Computed values

crystal, symmetry, case, functional, remark, result
ordered Sn0.5Si1.5GeC, "Pm, No. 6", at p = 20 GPa, PET-OMAD-S (machine-learned potential), -, cell volume per atom 13.5 Å^3/atom
IrTe2, "C2/m, No. 12", ε_biax = +1% in the (001) plane, r²SCAN, -, DOS near EF (about ±0.2 eV) 0.191 states/eV per atom; strain energy 2.993 meV per atom; mean biaxial stress (tension positive) 1.980 GPa
ordered Ba0.5Sr0.5TiO3, "P4/mmm, No. 123", at p = 1.5 GPa, PBE, -, volume strain εV -0.878 %
MnZn2Te3, Imm2, -, MACE-MPA-0 (machine-learned potential), not the ground state, formation enthalpy -0.38 eV/atom